DFT results

Bi2AlFeO6 in R3, +3% uniaxial strain along [0001], other dimensions held
functional: DFT-PBEsol
remark: not the ground state
theoretical band gap: 0.9 eV

MgBeZn2S4 in R3m
functional: DFT-PBEsol
theoretical band gap: 2.6 eV

orthorhombic Tl2PbSnICl5 in No. 47, in the Cs2PbSnICl5 lattice
functional: DFT-HSE06
theoretical band gap: 1.9 eV

trigonal ordered Mg0.5Hg0.5Se0.5Te0.5 in No. 156
functional: DFT-PBEsol
theoretical band gap: 0.0 eV